Yb2U3O2N3 (space group I4/mmm) / r2SCAN / formation energy -2.15 eV per atom
Zr2Zn (space group I4/mmm) / PBE / formation energy -0.18 eV per atom
Ca<sub>2</sub>YCuS<sub>4</sub> (space group C2/m, #12) / r2SCAN / formation energy -2.00 eV per atom
Li2PtS2 (space group Immm) / r²SCAN+rVV10 / formation energy -0.98 eV per atom
LaRu<sub>2</sub>AsP (space group P4/nmm, #129) / PBEsol / formation energy -0.93 eV per atom
PdPtBr4 (space group P-1) / HSE06+D3 / formation energy -0.34 eV per atom
NaNiGaF6 (space group P312) / r²SCAN+U / formation energy -2.77 eV per atom
YMn4Fe8 (space group Fmm2) / r2SCAN / formation energy 0.03 eV per atom
RhVO<sub>4</sub> (space group Cm, #8) / r2SCAN / formation energy -1.83 eV per atom
NaRhSi (space group Pnma, #62) / r2SCAN / formation energy -0.50 eV per atom
W2Fe5Al3 (space group R-3m) / r2SCAN / formation energy -0.10 eV per atom
DyRh4Tl3 (space group Im-3m) / r2SCAN / formation energy -0.28 eV per atom
CsBaNb<sub>2</sub>S<sub>6</sub> (space group P-3m1, #164) / PBEsol / formation energy -1.34 eV per atom
K<sub>2</sub>PtH<sub>6</sub> (space group Fm-3m, #225) / PBE / formation energy -0.41 eV per atom
Ca<sub>2</sub>BiF<sub>7</sub> (space group Fmm2, #42) / HSE06 / formation energy -3.39 eV per atom
GeSe<sub>2</sub> (space group P4<sub>2</sub>/nmc, #137) / r²SCAN+D4 / formation energy -0.27 eV per atom; vs measured: GeSe2 (phase not stated): formation enthalpy = -93.2 kJ/mol (298.15 K)